Calculated properties

DFT (PBEsol) gives the band of the antisymmetric Si-N stretch of NH2 bonded to two Si (mixed with the bend of NH bonded to two Si; 2 modes per cell) at the reacting site after the step N-MoF5* + N2H4 → N-MoF4(NHNH2)* + HF (earlier: MoF6 binds at N-H and loses F as HF; one surface proton had also moved) on β-Si$_{3}$N$_{4}$(0001) with surface densities of 6.0 nm⁻² for NH$_{2}$ and 6.0 nm⁻² for NH (A$_{cell}$ = 1.5 nm²) (remark: not checked against measurements; the product may have lower forms; less sure, as it couples to atoms that were held; rough, from few k-points) an IR band intensity per simulation cell (sum over both field directions parallel to the surface) of 280 km/mol.

rev-vdW-DF2 gives the reaction Ti(CH3)Cl3* → TiCl3* + CH3* on Si-terminated C54-TiSi2(111) precovered with 10.3 Cl per nm² (1.36 nm² cell) (remark: this method missed its lab check on clean surfaces' barriers; the surface itself rearranges; the layer rearranges into a lower form than its reference; it may split as it lands; the layer has a lower arrangement that the search missed; counts from the reactant's rearranged layer; may include a further rebuilding of the surface) a forward activation barrier from the adsorbed reactant of 1.28 eV.

HSE06-D3(BJ)//r²SCAN+rVV10 gives a neutral Mg atom on Ga's site in clean GaAs (110) (lateral cell area of 1.35 nm²) (remark: r2SCAN+rVV10 missed its lab check; its electronic state is in doubt) a surface segregation energy referenced to layer 6, negative if favored of -0.18 eV, a segregation energy from the sixth atomic layer to the second atomic layer, negative if favourable of -0.17 eV, a segregation energy from the sixth atomic layer to the third atomic layer, negative if favourable of -0.03 eV and a fourth-layer segregation energy, referenced to the sixth layer, negative if favourable of -0.02 eV.

DFT (r2SCAN) gives the Cl-H complex (off-center substitutional Cl at the Ru site, interstitial H) in Ru [P6$_{3}$/mmc, hexagonal] (96-site cell, pair separation 2.13 Å, no common host neighbours, Cl with 3 and H with 3 Ru neighbours) (remark: not checked against measurements; may include binding to the vacancy beside Cl) a binding energy (positive for attraction) of 0.247 eV.

DFT (PBEsol) predicts that Ta randomly substituted for Al in NiAl [Pm-3m, cubic] (12% of Al sites or 6.1 defects per 100 total sites, initial magnetic moments parallel) has a density ρ of 7.19 g/cm³ and a (V − V$_{perfect}$)/V$_{perfect}$ at equal number of lattice sites (uncertainty ≥ 0.5 pp) of 3.5 %.

r²SCAN+rVV10 predicts that polar orthorhombic (Pca21) HfO2 with Sc on 12.5% of the cation sites and compensating vacancies on 3.12% of the O sites ((001) film at 0% biaxial strain, one quasi-random Hf28Sc4O62 cell) has an average transverse effective charge Z*$_{T}$ of Sc of 3.93 e, an average transverse effective charge Z*$_{T}$ of Hf of 5.14 e and an average transverse effective charge Z*$_{T}$ of O of -2.58 e.

r²SCAN on r²SCAN+rVV10 geometries gives a surface O atom (bonded to 3 Al, and to C of the adsorbate; 0.2 Å above the adsorbate-free surface's top heavy atom) beside intact adsorbed acetic acid on bare α-Al2O3(1-102) (coverage 0.82 per nm²) (remark: at best metastable, as a reacted form is lower) a ground-state QTAIM charge of O of -1.40 e and a final-state Bader charge of O, including the core-hole charge of -0.83 e.

r²SCAN+rVV10 gives CH$_{4}$ on GaN(0001) where there are three F to every four outermost Ga atoms (molecularly adsorbed at 0.95 per nm²) (remark: the slab has an unscreened polarization field; a bond of the surface opens) a shortest bond from adsorbate C to surface Ga of 2.41 angstrom and a largest C-H bond length change upon adsorption of 0.019 angstrom.

DD-r²SCAN predicts that Si on Y's site in cubic Y2O3 [Ia-3] (on the Y site with 6 O neighbours at a mean 2.28 Å, net spin 0 μB at charge -1 and 1 μB at charge -2, in a metastable form at charge -1) (remark: it has rearranged away from the named sites; such values missed their lab check) has a vertical emission energy for radiative capture of an electron by the defect in charge state -1 of 0.21 eV and a vertical photoionization energy for electron emission from charge state -2 of 2.41 eV.

DFT (r2SCAN) gives zinc blende GaN with Be on 12.5% of the cation sites and Si on 12.5% of the cation sites (stress-free, one quasi-random Ga36Be6Si6N48 cell) (remark: the same calculation in HSE06 missed its lab check) a theoretical band gap E$_{g}$ (counting any defect levels) of 2.68 eV.

CCSD(T)//ωB97X-D3(BJ) predicts that gaseous CuCp(CO) (name: carbonyl(cyclopentadienyl)copper) (remark: not checked against measurements; the ion is at best metastable) has an adiabatic EA of -0.36 eV and a vertical photodetachment energy of the anion of 0.68 eV.

hybrid DFT (HSE06) gives an O self-interstitial in ordered Hf$_{0.5}$Zr$_{0.5}$O$_{2}$ [Pc, monoclinic] (spin magnetic moments of 0 and 1 μB in charge states 0 and -1, respectively) (remark: one charge is never the lowest (negative U)) a generalized coordinate change ΔQ, charge states 0/-1 of 3.65 amu^½ Å and a ΔR$_{max}$ between charge states 0 and -1 of 0.42 angstrom.